formula & symmetry & system & method & theoretical largest E_g near the Fermi energy [eV] & theoretical HOMO-LUMO energy gap ΔE_HL [eV] & observed \\
\hline
tetragonal SrCu2O2 & I4_1/amd, No. 141 & sulfur on the oxygen site (SO), substitution level 1/20 & RS-DDH & 3.367 & 3.367 & undoped SrCu2O2 (tetragonal, I41/amd): optical gap 3.3 eV (direct, approximate) \\